Relaxed structures from a DFT study of Co substituting for Al at the coincidence interface of Al-terminated θ-CuAl2(001) with Ta-terminated WC-type TaN(0001)

They can include metastable forms and reference structures, such as a clean host or a free molecule. Learned potentials proposed many of the starting structures, and made any amorphous part.

A periodic cell (Al61CoCu31N45Ta60, net moment 1 μB), relaxed in r2SCAN with the first 48 atoms held:
198
Lattice="6.0007 6.0007 0 -12.0015 6.0007 0 -0.9272 -0.064 23.9931" pbc="T T T"
Cu -1.676 2.666 0.045
Cu 0.016 4.354 0.049
Al -8.408 5.082 0.227
Al -3.831 6.52 0.214
Al -1 6.489 0.239
Al 1.745 6.916 0.224
Al -7.107 9.763 0.186
Al -3.812 3.678 0.258
Al -6.543 7.135 0.324
Al -4.467 9.224 0.326
Al 0.644 2.031 0.43
Al 2.367 4.183 0.426
Al 4.484 6.301 0.42
Al -0.233 8.9 1.346
N -9.531 5.256 20.32
N -7.523 7.259 20.347
N -5.535 9.249 20.348
N -1.137 2.862 20.418
N -3.934 3.651 20.368
N -6.737 4.447 20.389
N 0.883 4.844 20.41
N -1.928 5.659 20.368
N -12.331 6.046 20.366
N -4.745 6.469 20.356
N 2.879 6.842 20.411
N 0.071 7.654 20.395
N -10.321 8.055 20.365
N -2.721 8.462 20.39
N -8.333 10.058 20.376
Ta -4.314 2.047 21.843
Ta -5.137 4.861 21.806
Ta -7.973 5.676 21.791
Ta -0.339 6.023 21.839
Ta -10.721 6.429 21.774
Ta -3.154 6.846 21.805
Ta -8.712 8.436 21.81
Ta -3.969 9.682 21.793
Ta -6.727 10.421 21.815
Ta -1.525 1.22 21.89
Ta 0.488 3.234 21.888
Ta -2.366 4.076 21.852
Ta 2.478 5.23 21.939
Ta -5.948 7.657 21.87
Ta -1.124 8.832 21.93
Cu -6.841 4.748 23.86
Cu -3.059 8.53 23.858
Cu -11.805 5.641 23.961
Cu -9.945 7.494 23.956
Cu -5.787 10.901 1.934
Cu -2.859 2.046 1.967
Cu 0.62 5.523 2.016
Cu -8.221 8.466 1.951
Cu -5.357 5.35 2.068
Cu -2.592 8.1 2.102
Al -1.337 4.01 2.442
Al -9.683 6.372 2.522
Al -0.579 1.227 2.99
Al 1.467 3.257 3.051
Al -7.702 4.431 3.266
Al -3.269 6.067 3.324
Al -6.437 7.31 3.281
Al -4.489 9.252 3.284
Al -7.697 10.401 3.288
Al -4.584 3.23 3.366
Al 2.483 6.229 3.402
Al -0.504 7.288 3.426
Cu -2.466 2.349 4.329
Cu -8.575 8.164 4.28
Cu -5.485 11.339 4.259
Cu 0.423 5.221 4.422
Cu -5.531 5.299 4.448
Cu -2.518 8.27 4.505
Al -6.555 9.282 5.409
Al -3.405 4.383 5.476
Al 4.435 6.318 5.542
Al -10.608 7.336 5.463
Al -6.481 3.244 5.602
Al 2.509 4.298 5.564
Al -7.623 6.132 5.634
Al -4.59 7.404 5.575
Al -0.456 3.26 5.661
Al 1.411 7.31 5.651
Al -3.548 10.258 5.726
Al -1.533 6.257 5.776
Cu -2.551 2.4 6.731
Cu -8.554 8.219 6.675
Cu -5.581 11.377 6.669
Cu -5.361 5.297 6.814
Cu 0.526 5.269 6.904
Cu -2.464 8.303 6.989
Cu -5.246 9.018 7.446
Al 1.493 3.19 7.919
Al -7.613 10.242 7.872
Al -7.397 4.357 7.974
Al -9.523 6.218 7.962
Al 2.547 6.224 7.988
Al -0.608 1.228 8.117
Al -5.088 2.686 8.065
Al -3.043 4.66 8.134
Al -6.711 7.107 8.139
Al -0.997 6.604 8.465
Al -3.972 7.162 8.496
Cu -0.749 3.888 8.566
Cu -2.72 2.348 9.035
Cu -3.481 9.685 8.997
Cu -5.529 11.059 9.005
Cu -8.631 8.28 9.122
Cu -5.318 5.043 9.158
Co -1.698 5.64 10.702
Al 1.622 2.094 10.813
Al -3.907 3.698 10.816
Al 3.679 4.072 10.774
Al -6.952 4.362 10.814
Al 0.708 4.851 10.776
Al -9.612 5.342 10.835
Al 2.782 6.856 10.83
Al -0.009 7.607 10.818
Al -2.639 8.2 10.827
Al -5.463 9.243 10.772
Al -0.389 0.153 10.911
Al -1.198 2.948 10.86
Al -4.69 6.471 10.945
Al -7.437 7.161 10.851
Ta -1.551 1.254 13.123
Ta -4.36 2.043 13.1
Ta 0.475 3.237 13.109
Ta -2.335 4.054 13.124
Ta -5.145 4.832 13.137
Ta 2.461 5.24 13.085
Ta -7.931 5.644 13.096
Ta -0.348 6.029 13.114
Ta -10.726 6.446 13.12
Ta -3.119 6.821 13.137
Ta -5.93 7.657 13.1
Ta -8.726 8.451 13.129
Ta -1.13 8.836 13.123
Ta -3.914 9.632 13.122
Ta -6.724 10.444 13.11
N -1.142 2.854 14.587
N -3.948 3.652 14.585
N -6.747 4.45 14.591
N 0.863 4.848 14.578
N -9.538 5.252 14.576
N -1.928 5.647 14.592
N -12.342 6.056 14.58
N -4.743 6.449 14.586
N 2.851 6.85 14.58
N -7.535 7.255 14.578
N 0.055 7.646 14.59
N -10.336 8.061 14.586
N -2.733 8.444 14.589
N -5.533 9.26 14.578
N -8.343 10.058 14.576
Ta -1.536 1.249 16.029
Ta -4.336 2.045 16.028
Ta 0.466 3.249 16.028
Ta -2.334 4.045 16.029
Ta -5.135 4.846 16.026
Ta 2.466 5.25 16.025
Ta -7.934 5.649 16.016
Ta -0.33 6.045 16.032
Ta -10.736 6.453 16.018
Ta -3.132 6.845 16.027
Ta -5.932 7.65 16.017
Ta -8.733 8.452 16.019
Ta -1.132 8.845 16.032
Ta -3.932 9.649 16.015
Ta -6.735 10.453 16.017
N -1.135 2.851 17.491
N -3.935 3.647 17.485
N -6.736 4.447 17.479
N 0.868 4.85 17.492
N -9.535 5.252 17.463
N -1.932 5.649 17.485
N -12.341 6.056 17.474
N -4.736 6.452 17.476
N 2.865 6.85 17.491
N -7.534 7.254 17.467
N 0.067 7.65 17.49
N -10.338 8.058 17.475
N -2.73 8.451 17.48
N -5.536 9.253 17.467
N -8.339 10.058 17.476
Ta -4.331 2.046 18.946
Ta -2.33 4.048 18.942
Ta -5.132 4.848 18.929
Ta -7.929 5.648 18.913
Ta -0.327 6.049 18.946
Ta -10.733 6.453 18.911
Ta -3.128 6.851 18.93
Ta -5.93 7.651 18.921
Ta -8.731 8.453 18.922
Ta -3.928 9.649 18.914
Ta -6.733 10.452 18.923
Ta -1.532 1.252 18.953
Ta 0.469 3.251 18.953
Ta 2.47 5.25 18.955
Ta -1.128 8.849 18.952

A periodic cell (Al61CoCu31N45Ta60, net moment 1.7 μB), relaxed in r2SCAN with the first 48 atoms held:
198
Lattice="6.0007 6.0007 0 -12.0015 6.0007 0 -0.9272 -0.064 23.9931" pbc="T T T"
Cu -1.676 2.666 0.045
Cu 0.016 4.354 0.049
Al -8.408 5.082 0.227
Al -3.831 6.52 0.214
Al -1 6.489 0.239
Al 1.745 6.916 0.224
Al -7.107 9.763 0.186
Al -3.812 3.678 0.258
Al -6.543 7.135 0.324
Al -4.467 9.224 0.326
Al 0.644 2.031 0.43
Al 2.367 4.183 0.426
Al 4.484 6.301 0.42
Al -0.233 8.9 1.346
N -9.531 5.256 20.32
N -7.523 7.259 20.347
N -5.535 9.249 20.348
N -1.137 2.862 20.418
N -3.934 3.651 20.368
N -6.737 4.447 20.389
N 0.883 4.844 20.41
N -1.928 5.659 20.368
N -12.331 6.046 20.366
N -4.745 6.469 20.356
N 2.879 6.842 20.411
N 0.071 7.654 20.395
N -10.321 8.055 20.365
N -2.721 8.462 20.39
N -8.333 10.058 20.376
Ta -4.314 2.047 21.843
Ta -5.137 4.861 21.806
Ta -7.973 5.676 21.791
Ta -0.339 6.023 21.839
Ta -10.721 6.429 21.774
Ta -3.154 6.846 21.805
Ta -8.712 8.436 21.81
Ta -3.969 9.682 21.793
Ta -6.727 10.421 21.815
Ta -1.525 1.22 21.89
Ta 0.488 3.234 21.888
Ta -2.366 4.076 21.852
Ta 2.478 5.23 21.939
Ta -5.948 7.657 21.87
Ta -1.124 8.832 21.93
Cu -6.841 4.748 23.86
Cu -3.059 8.53 23.858
Cu -11.805 5.641 23.961
Cu -9.945 7.494 23.956
Cu -8.217 8.465 1.948
Cu -5.789 10.895 1.934
Cu -2.855 2.034 1.968
Cu 0.613 5.517 2.019
Cu -5.347 5.336 2.063
Cu -2.584 8.101 2.1
Al -1.346 4.007 2.448
Al -9.686 6.371 2.518
Al -0.576 1.222 2.991
Al 1.464 3.253 3.051
Al -7.704 4.426 3.263
Al -3.27 6.069 3.314
Al -6.433 7.296 3.272
Al -4.489 9.241 3.28
Al -7.709 10.407 3.284
Al -4.582 3.218 3.366
Al 2.464 6.231 3.414
Al -0.504 7.284 3.43
Cu -2.47 2.335 4.33
Cu -8.572 8.157 4.272
Cu -5.488 11.327 4.255
Cu 0.412 5.21 4.431
Cu -5.533 5.286 4.442
Cu -2.517 8.266 4.502
Al -6.554 9.269 5.389
Al -3.391 4.383 5.455
Al 4.44 6.306 5.539
Al -10.597 7.316 5.453
Al -6.484 3.238 5.616
Al 2.505 4.289 5.572
Al -7.615 6.126 5.628
Al -4.583 7.391 5.563
Al -0.451 3.232 5.653
Al 1.394 7.302 5.678
Al -3.543 10.256 5.718
Al -1.538 6.26 5.788
Cu -2.548 2.388 6.727
Cu -8.548 8.207 6.667
Cu -5.572 11.363 6.663
Cu -5.347 5.298 6.804
Cu 0.512 5.243 6.917
Cu -2.468 8.308 6.984
Cu -5.257 9.001 7.422
Al 1.483 3.153 7.91
Al -7.6 10.215 7.862
Al -7.4 4.378 7.968
Al -9.534 6.223 7.966
Al 2.569 6.184 7.955
Al -0.602 1.208 8.119
Al -3.047 4.632 8.095
Al -6.708 7.104 8.146
Al -5.124 2.659 8.161
Al -0.953 6.61 8.497
Al -3.964 7.149 8.483
Cu -0.761 3.825 8.556
Cu -3.502 9.694 8.946
Cu -2.752 2.305 9.028
Cu -5.543 11.044 9.001
Cu -5.303 5.06 9.145
Cu -8.632 8.281 9.119
Al 1.626 2.064 10.803
Al -1.224 2.85 10.842
Al -4.089 3.541 10.808
Al 3.648 4.083 10.772
Al -6.873 4.332 10.817
Al 0.716 4.87 10.754
Al -9.592 5.31 10.831
Al -1.956 5.633 10.82
Al 2.608 6.847 10.824
Al -2.635 8.324 10.826
Al -5.476 9.263 10.784
Al -0.397 0.142 10.905
Al -4.731 6.518 10.941
Al -7.457 7.156 10.853
Co -0.17 7.504 10.897
Ta -1.558 1.246 13.118
Ta -4.352 2.041 13.133
Ta 0.464 3.239 13.095
Ta -2.344 4.056 13.099
Ta -5.137 4.849 13.143
Ta 2.462 5.231 13.096
Ta -7.927 5.643 13.094
Ta -0.322 6.039 13.12
Ta -10.723 6.443 13.116
Ta -3.119 6.842 13.133
Ta -5.935 7.664 13.106
Ta -8.731 8.451 13.127
Ta -1.118 8.837 13.115
Ta -3.914 9.638 13.128
Ta -6.729 10.447 13.107
N -1.144 2.855 14.58
N -3.947 3.654 14.589
N -6.738 4.454 14.588
N 0.866 4.847 14.581
N -9.536 5.255 14.578
N -1.93 5.655 14.59
N -12.343 6.056 14.577
N -4.738 6.46 14.592
N 2.852 6.848 14.587
N -7.535 7.257 14.578
N 0.059 7.647 14.591
N -10.339 8.062 14.58
N -2.728 8.452 14.591
N -5.536 9.263 14.581
N -8.344 10.057 14.579
Ta -1.536 1.25 16.027
Ta -4.333 2.047 16.033
Ta 0.464 3.25 16.025
Ta -2.333 4.048 16.026
Ta -5.132 4.85 16.027
Ta 2.466 5.249 16.029
Ta -7.932 5.651 16.015
Ta -0.33 6.045 16.033
Ta -10.736 6.454 16.016
Ta -3.13 6.849 16.029
Ta -5.931 7.653 16.019
Ta -8.734 8.452 16.018
Ta -1.13 8.849 16.031
Ta -3.931 9.652 16.017
Ta -6.736 10.455 16.017
N -1.135 2.852 17.489
N -3.933 3.65 17.485
N -6.734 4.449 17.479
N 0.868 4.85 17.492
N -9.534 5.254 17.463
N -1.931 5.651 17.485
N -12.341 6.057 17.473
N -4.734 6.455 17.477
N 2.867 6.851 17.493
N -7.534 7.255 17.467
N 0.067 7.651 17.491
N -10.339 8.059 17.473
N -2.729 8.453 17.48
N -5.535 9.255 17.468
N -8.338 10.058 17.477
Ta -4.33 2.046 18.947
Ta -2.329 4.049 18.941
Ta -5.131 4.849 18.93
Ta -7.928 5.649 18.913
Ta -0.326 6.05 18.946
Ta -10.733 6.454 18.911
Ta -3.128 6.852 18.93
Ta -5.93 7.652 18.922
Ta -8.731 8.454 18.922
Ta -3.927 9.65 18.914
Ta -6.732 10.452 18.923
Ta -1.531 1.252 18.953
Ta 0.469 3.251 18.952
Ta 2.47 5.25 18.956
Ta -1.128 8.85 18.952

A periodic cell (Al61CoCu31N45Ta60, net moment 1.6 μB), relaxed in r2SCAN with the first 48 atoms held:
198
Lattice="6.0007 6.0007 0 -12.0015 6.0007 0 -0.9272 -0.064 23.9931" pbc="T T T"
Cu -1.676 2.666 0.045
Cu 0.016 4.354 0.049
Al -8.408 5.082 0.227
Al -3.831 6.52 0.214
Al -1 6.489 0.239
Al 1.745 6.916 0.224
Al -7.107 9.763 0.186
Al -3.812 3.678 0.258
Al -6.543 7.135 0.324
Al -4.467 9.224 0.326
Al 0.644 2.031 0.43
Al 2.367 4.183 0.426
Al 4.484 6.301 0.42
Al -0.233 8.9 1.346
N -9.531 5.256 20.32
N -7.523 7.259 20.347
N -5.535 9.249 20.348
N -1.137 2.862 20.418
N -3.934 3.651 20.368
N -6.737 4.447 20.389
N 0.883 4.844 20.41
N -1.928 5.659 20.368
N -12.331 6.046 20.366
N -4.745 6.469 20.356
N 2.879 6.842 20.411
N 0.071 7.654 20.395
N -10.321 8.055 20.365
N -2.721 8.462 20.39
N -8.333 10.058 20.376
Ta -4.314 2.047 21.843
Ta -5.137 4.861 21.806
Ta -7.973 5.676 21.791
Ta -0.339 6.023 21.839
Ta -10.721 6.429 21.774
Ta -3.154 6.846 21.805
Ta -8.712 8.436 21.81
Ta -3.969 9.682 21.793
Ta -6.727 10.421 21.815
Ta -1.525 1.22 21.89
Ta 0.488 3.234 21.888
Ta -2.366 4.076 21.852
Ta 2.478 5.23 21.939
Ta -5.948 7.657 21.87
Ta -1.124 8.832 21.93
Cu -6.841 4.748 23.86
Cu -3.059 8.53 23.858
Cu -11.805 5.641 23.961
Cu -9.945 7.494 23.956
Cu -8.201 8.448 1.944
Cu -5.769 10.878 1.928
Cu -2.843 2.028 1.966
Cu 0.627 5.508 2.01
Cu -5.33 5.326 2.062
Cu -2.575 8.079 2.098
Al -1.322 3.989 2.458
Al -9.668 6.354 2.525
Al -0.557 1.2 2.989
Al 1.488 3.233 3.044
Al -7.691 4.413 3.265
Al -3.266 6.056 3.323
Al -6.412 7.283 3.272
Al -4.472 9.22 3.282
Al -7.68 10.382 3.278
Al -4.568 3.206 3.356
Al 2.494 6.201 3.388
Al -0.489 7.27 3.416
Cu -5.465 11.304 4.247
Cu -2.455 2.311 4.324
Cu -8.545 8.139 4.266
Cu 0.432 5.19 4.408
Cu -5.52 5.272 4.442
Cu -2.498 8.249 4.505
Al -10.57 7.293 5.433
Al -6.527 9.251 5.39
Al -3.397 4.346 5.46
Al 2.524 4.264 5.549
Al 4.452 6.271 5.525
Al -6.453 3.215 5.596
Al -0.429 3.203 5.622
Al -7.598 6.104 5.632
Al 1.428 7.266 5.644
Al -4.559 7.368 5.584
Al -1.532 6.215 5.738
Al -3.526 10.224 5.733
Cu -2.522 2.357 6.722
Cu -8.519 8.193 6.659
Cu -5.556 11.341 6.653
Cu -5.337 5.276 6.812
Cu 0.534 5.21 6.889
Cu -2.421 8.268 6.992
Cu -5.253 8.977 7.443
Al 1.49 3.115 7.872
Al -9.499 6.205 7.944
Al -7.589 10.219 7.863
Al -5.059 2.66 8.044
Al -7.36 4.338 7.971
Al 2.539 6.167 7.992
Al -0.614 1.156 8.1
Al -3.034 4.606 8.092
Al -6.694 7.072 8.17
Cu -0.773 3.747 8.44
Al -0.94 6.555 8.403
Al -3.934 7.136 8.499
Cu -3.473 9.699 8.932
Cu -2.721 2.269 9.033
Cu -5.507 11.054 8.994
Cu -8.629 8.275 9.101
Cu -5.265 5.006 9.163
Al 1.594 2.167 10.794
Al -1.144 2.909 10.826
Al -3.925 3.588 10.809
Al 3.546 4.097 10.771
Al -6.914 4.4 10.816
Al -9.613 5.335 10.822
Al -1.884 5.608 10.814
Al 2.672 6.768 10.824
Al 0.009 7.596 10.813
Al -5.508 9.28 10.776
Al -0.412 0.142 10.89
Al -4.755 6.514 10.936
Al -7.485 7.197 10.87
Al -2.736 8.374 10.871
Co 0.632 4.831 11.006
Ta -1.558 1.256 13.119
Ta -4.358 2.051 13.118
Ta 0.473 3.242 13.114
Ta -2.337 4.06 13.106
Ta -5.14 4.841 13.132
Ta 2.46 5.241 13.106
Ta -7.937 5.646 13.095
Ta -0.326 6.044 13.144
Ta -10.734 6.455 13.111
Ta -3.122 6.834 13.134
Ta -5.936 7.665 13.107
Ta -8.735 8.451 13.139
Ta -1.134 8.837 13.116
Ta -3.932 9.649 13.134
Ta -6.741 10.449 13.103
N -1.145 2.861 14.587
N -3.943 3.655 14.587
N -6.744 4.454 14.584
N 0.864 4.85 14.585
N -9.542 5.261 14.579
N -1.933 5.655 14.6
N -12.347 6.06 14.576
N -4.743 6.455 14.587
N 2.849 6.854 14.589
N -7.538 7.256 14.58
N 0.056 7.654 14.602
N -10.342 8.064 14.59
N -2.737 8.454 14.59
N -5.544 9.265 14.582
N -8.348 10.061 14.584
Ta -1.539 1.253 16.028
Ta -4.336 2.05 16.034
Ta 0.463 3.252 16.032
Ta -2.335 4.05 16.03
Ta -5.135 4.85 16.025
Ta 2.465 5.253 16.033
Ta -7.935 5.652 16.016
Ta -0.333 6.05 16.04
Ta -10.74 6.455 16.017
Ta -3.134 6.85 16.03
Ta -5.935 7.653 16.019
Ta -8.736 8.453 16.022
Ta -1.134 8.85 16.032
Ta -3.935 9.653 16.018
Ta -6.739 10.457 16.018
N -1.137 2.854 17.493
N -3.936 3.651 17.486
N -6.736 4.45 17.479
N 0.866 4.853 17.496
N -9.537 5.255 17.463
N -1.934 5.652 17.488
N -12.343 6.058 17.474
N -4.737 6.455 17.477
N 2.865 6.854 17.495
N -7.535 7.255 17.469
N 0.065 7.654 17.494
N -10.34 8.059 17.476
N -2.732 8.454 17.481
N -5.538 9.256 17.469
N -8.34 10.06 17.479
Ta -4.331 2.047 18.948
Ta -2.33 4.05 18.942
Ta -5.132 4.849 18.93
Ta -7.929 5.649 18.914
Ta -0.327 6.051 18.948
Ta -10.734 6.454 18.912
Ta -3.129 6.852 18.93
Ta -5.931 7.652 18.922
Ta -8.732 8.454 18.923
Ta -3.928 9.651 18.915
Ta -6.733 10.453 18.923
Ta -1.532 1.253 18.954
Ta 0.468 3.252 18.954
Ta 2.47 5.251 18.957
Ta -1.129 8.851 18.953

A periodic cell (Al61CoCu31N45Ta60), relaxed in r2SCAN with the first 48 atoms held:
198
Lattice="6.0007 6.0007 0 -12.0015 6.0007 0 -0.9272 -0.064 23.9931" pbc="T T T"
Cu -1.676 2.666 0.045
Cu 0.016 4.354 0.049
Al -8.408 5.082 0.227
Al -3.831 6.52 0.214
Al -1 6.489 0.239
Al 1.745 6.916 0.224
Al -7.107 9.763 0.186
Al -3.812 3.678 0.258
Al -6.543 7.135 0.324
Al -4.467 9.224 0.326
Al 0.644 2.031 0.43
Al 2.367 4.183 0.426
Al 4.484 6.301 0.42
Al -0.233 8.9 1.346
N -9.531 5.256 20.32
N -7.523 7.259 20.347
N -5.535 9.249 20.348
N -1.137 2.862 20.418
N -3.934 3.651 20.368
N -6.737 4.447 20.389
N 0.883 4.844 20.41
N -1.928 5.659 20.368
N -12.331 6.046 20.366
N -4.745 6.469 20.356
N 2.879 6.842 20.411
N 0.071 7.654 20.395
N -10.321 8.055 20.365
N -2.721 8.462 20.39
N -8.333 10.058 20.376
Ta -4.314 2.047 21.843
Ta -5.137 4.861 21.806
Ta -7.973 5.676 21.791
Ta -0.339 6.023 21.839
Ta -10.721 6.429 21.774
Ta -3.154 6.846 21.805
Ta -8.712 8.436 21.81
Ta -3.969 9.682 21.793
Ta -6.727 10.421 21.815
Ta -1.525 1.22 21.89
Ta 0.488 3.234 21.888
Ta -2.366 4.076 21.852
Ta 2.478 5.23 21.939
Ta -5.948 7.657 21.87
Ta -1.124 8.832 21.93
Cu -6.841 4.748 23.86
Cu -3.059 8.53 23.858
Cu -11.805 5.641 23.961
Cu -9.945 7.494 23.956
Cu -5.763 10.882 1.945
Cu -2.844 2.04 1.962
Cu -5.305 5.354 2.042
Cu 0.624 5.523 2.006
Cu -8.213 8.462 1.952
Cu -2.571 8.092 2.112
Al -1.313 3.995 2.454
Al -9.659 6.362 2.525
Al -0.555 1.214 2.99
Al 1.491 3.245 3.052
Al -7.686 4.417 3.237
Al -4.56 3.235 3.338
Al -3.257 6.069 3.338
Al -6.395 7.331 3.258
Al -4.45 9.246 3.307
Al -7.681 10.397 3.295
Al 2.495 6.22 3.384
Al -0.489 7.286 3.421
Cu -2.452 2.338 4.317
Cu -8.537 8.164 4.285
Cu -5.456 11.333 4.271
Cu 0.433 5.207 4.407
Cu -5.514 5.322 4.408
Cu -2.495 8.259 4.537
Al -6.519 9.287 5.417
Al -6.437 3.244 5.515
Al -3.44 4.361 5.483
Al 4.451 6.324 5.547
Al -10.563 7.331 5.464
Al -0.429 3.246 5.646
Al 2.534 4.287 5.569
Al -7.591 6.149 5.592
Al 1.435 7.308 5.617
Al -4.549 7.387 5.647
Al -1.555 6.21 5.75
Al -3.535 10.22 5.783
Cu -2.518 2.424 6.72
Cu -8.488 8.221 6.686
Cu -5.562 11.392 6.671
Cu -5.349 5.313 6.785
Cu 0.566 5.25 6.878
Cu -2.469 8.237 7.06
Cu -5.216 9.017 7.47
Al -7.455 4.506 7.758
Al -5.065 2.738 7.914
Al 1.49 3.156 7.908
Al -7.602 10.278 7.865
Al -9.547 6.3 7.996
Al 2.554 6.253 7.978
Al -0.612 1.223 8.137
Al -3.128 4.833 8.141
Al -6.531 7.104 8.221
Al -0.935 6.552 8.378
Cu -0.778 3.893 8.539
Cu -3.439 9.776 8.933
Cu -2.752 2.391 9.007
Cu -5.511 11.047 9.003
Cu -5.398 4.909 9.136
Cu -8.584 8.318 9.11
Co -1.1 8.731 9.184
Al -5.459 9.219 10.738
Al 1.648 2.065 10.794
Al -1.197 2.856 10.839
Al -3.981 3.617 10.807
Al 3.669 4.086 10.775
Al 0.764 4.83 10.766
Al -1.962 5.619 10.798
Al 2.781 6.868 10.825
Al -2.752 8.349 10.839
Al -0.371 0.147 10.906
Al -6.945 4.412 10.857
Al -9.634 5.314 10.859
Al -4.743 6.442 10.857
Al -7.453 7.153 10.851
Al 0.05 7.612 10.857
Ta -1.55 1.245 13.126
Ta -4.353 2.038 13.119
Ta 0.466 3.244 13.096
Ta -2.344 4.047 13.11
Ta -5.142 4.828 13.136
Ta 2.462 5.239 13.095
Ta -7.941 5.642 13.105
Ta -0.344 6.034 13.124
Ta -10.725 6.453 13.121
Ta -3.133 6.829 13.118
Ta -5.934 7.654 13.105
Ta -8.727 8.446 13.125
Ta -3.929 9.642 13.132
Ta -6.716 10.439 13.094
Ta -1.141 8.828 13.154
N -1.143 2.853 14.583
N -3.947 3.648 14.589
N -6.748 4.449 14.591
N 0.864 4.847 14.578
N -9.541 5.256 14.584
N -1.943 5.651 14.593
N -12.344 6.054 14.578
N -4.746 6.45 14.582
N 2.853 6.846 14.587
N -7.535 7.254 14.58
N 0.054 7.644 14.597
N -10.339 8.065 14.582
N -2.742 8.444 14.592
N -5.54 9.256 14.581
N -8.344 10.059 14.57
Ta -1.537 1.249 16.03
Ta -4.337 2.044 16.034
Ta 0.464 3.25 16.027
Ta -2.336 4.045 16.03
Ta -5.137 4.846 16.026
Ta 2.465 5.249 16.027
Ta -7.935 5.65 16.02
Ta -0.334 6.044 16.034
Ta -10.738 6.454 16.019
Ta -3.137 6.845 16.028
Ta -5.936 7.65 16.019
Ta -8.735 8.454 16.018
Ta -1.135 8.845 16.036
Ta -3.936 9.65 16.02
Ta -6.738 10.454 16.015
N -1.136 2.851 17.491
N -3.936 3.647 17.485
N -6.737 4.448 17.48
N 0.866 4.85 17.492
N -9.537 5.253 17.465
N -1.934 5.649 17.485
N -12.342 6.056 17.474
N -4.738 6.452 17.476
N 2.865 6.85 17.493
N -7.535 7.254 17.468
N 0.065 7.649 17.492
N -10.34 8.059 17.474
N -2.733 8.451 17.481
N -5.538 9.254 17.468
N -8.339 10.058 17.476
Ta -4.331 2.045 18.948
Ta -2.33 4.048 18.942
Ta -5.132 4.848 18.93
Ta -7.93 5.648 18.915
Ta -0.327 6.049 18.947
Ta -10.734 6.454 18.912
Ta -3.129 6.851 18.93
Ta -5.931 7.651 18.922
Ta -8.732 8.454 18.922
Ta -3.929 9.649 18.916
Ta -6.733 10.452 18.923
Ta -1.532 1.251 18.953
Ta 0.468 3.251 18.953
Ta 2.47 5.25 18.956
Ta -1.129 8.849 18.953
